First-principles data

hydroxylated α-cristobalite SiO₂(101) (single silanols, 4.9 OH/nm²), band of the Si-O stretch of OH bonded to Si (mixed with the motion of the slab's own bonds; the higher in wavenumber of 2 such; one mode per cell) at the reacting site after the step O-H* + Hf(MeCp)2Me(OMe) → O-Hf(MeCp)2(OMe)* + CH4, 1.6 nm² surface cell / r2SCAN+rVV10 (remark: such values missed their lab check in r2SCAN+rVV10; the product may have lower forms) / harmonic vibrational frequency 998 cm^-1 / harmonic frequency of the deuterated isotopologue (D replacing H) 967 cm^-1
otherwise H-covered Si(110), band of the bend of SiH bonded to three Si (4 modes per cell) at the reacting site before the step AsH3(g) → AsH2* + H* (at two bonded surface atoms (bare Si and bare Si)), 1.3 nm² cell / PBEsol / harmonic freq. (intensity-weighted avg.) 590 cm^-1